Simulation summary

Formula	Space group	Functional	Mean intraband plasma frequency [eV]	measured
tetragonal ordered Ga0.2Al0.8	I4/m, tetragonal	r2SCAN, from the Fermi surface	11.44	-
rhombohedral CdBi4 intermetallic	R-3m, rhombohedral	r2SCAN+rVV10, from the Fermi surface	5.50	-
monoclinic strontium hafnium niobium oxide Sr2HfNbO6	P21/c, monoclinic	r2SCAN+rVV10, from the Fermi surface	1.44	-
η-AuSn4	Ccce, orthorhombic	r2SCAN, from the Fermi surface	5.47	-
hexagonal Na3BaCa3 intermetallic	P-6m2, hexagonal	r2SCAN, from the Fermi surface	2.55	-
tetragonal bismuth indium oxide Bi2InO6	P42/mnm, tetragonal	r2SCAN, from the Fermi surface	2.59	-
L12 ScGa3	Pm-3m	r2SCAN, from the Fermi surface	7.16	-
hexagonal Ni2Si (dinickel silicide)	P-62m, hexagonal	r2SCAN, from the Fermi surface	4.02	Ni2Si (Pnma): plasma energy 2.4 eV (optical)